Calculated properties

We ran r2SCAN+D3(BJ) on Sb4SeTe5 (R3m) and found that its lattice parameter along the a axis is 4.236 Å and its c lattice constant is 61.18 Å. When FeAlGe (P4/nmm) is calculated with PET-OMat-S (machine-learned potential), the K_0 is 128 GPa. We ran PET-OMat-S (machine-learned potential) on a (100)-oriented ZrVAg surface (P4/nmm) (10.7 Å slab) and found that its E_surf is 1.5 J m⁻². We ran DFT-HSE06 on Ta6CrGa (Pm-3) and found that its total magnetic moment per atom is 0.1 μB/atom. When a neutral Ge vacancy (site 2 of 4) in Y3Mn2Ge7 (P2/m) (24-atom cell) is calculated with HISS, the density of electronic states g(E) within roughly 0.4 eV on either side of the Fermi level is 0.335 states/eV per atom, the spin polarisation of the electronic states near the Fermi level is -9.66 %, the M_tot per cell is 13.99 μB and the maximum atom-resolved spin moment is 3.676 μB. When Cs2AgCl7 (I4/mmm) is calculated with PET-OMat-S (machine-learned potential), the Hill shear modulus is 4.23 GPa, the Young's modulus E in the Hill approximation is 11.19 GPa and the isotropic Poisson ratio (VRH) is 0.323. When a La-for-Y substitution (LaY) in YCu3Al2 (Cmcm) (sublattice concentration 1/4) is calculated with PET-OMat-S (machine-learned potential), the energy of substitution is -0.1 eV. When a neutral P vacancy (VP) (site 5 of 5) in Ta3Nb5P8 (P1) (32-atom supercell) is calculated with DFT-HSE06, the calculated E_LUMO − E_HOMO is 0.000 eV.